Q: What does r2SCAN give for In3Pt2Sc2Ge [Cm, #8]?
A: The computed E_gap is 0.00 eV.

Task: estimate the r²SCAN+rVV10 shifted to the HSE06 gap result for ZnGa2S4 [R-3m].
Answer: refractive index in the long-wavelength limit 2.44, high-frequency relative permittivity 5.95, refractive index at a wavelength of 589 nm 2.56, long-wavelength birefringence 0.123, optical birefringence at 589 nm 0.141 and direct absorption onset at α = 1 μm⁻¹ 2.70 eV

Task: estimate the r²SCAN+rVV10 result for CrCuTe4 [P2/m, #10].
Answer: elastic stiffness C11 62.9 GPa, elastic stiffness C12 23.6 GPa, elastic stiffness C13 15.1 GPa, elastic stiffness C22 109 GPa, elastic stiffness C23 22.1 GPa and elastic stiffness C33 60.3 GPa

Task: estimate the r2SCAN result for Sn3Pd12Fe [P4/mmm, #123].
Answer: occupation n_5p per Sn atom 2.4 and occupied Sn 5p band center relative to the Fermi level -4.28 eV

Task: estimate the r2SCAN result for YRh2Zn2 [P4/mbm].
Answer: Y 4d PDOS at EF (states/eV/Y atom) 0.25, Rh 4d PDOS at EF (states/eV/Rh atom) 0.25 and Zn 3d PDOS at EF (states/eV/Zn atom) 0.006

Task: estimate the r2SCAN result for Ga4CuIrSc2 [Amm2, #38].
Answer: absorptive part ε2 of the interband dielectric function averaged from 800 to 2500 nm 28

Q: What does r2SCAN give for PdCo3Hf8 [C222, #21]?
A: The main component Vzz of the EFG tensor at Pd is -5.48 ×10²¹ V/m², the quadrupole asymmetry parameter for palladium is 0.48, the Pd NQCC (absolute value) is 87.5 MHz and the frequency of the uppermost Pd NQR line is 25.2 MHz.

Task: estimate the r²SCAN+rVV10 result for K6H2Cl3F [C2/m, #12].
Answer: energy spacing of the two uppermost valence bands 0.01 eV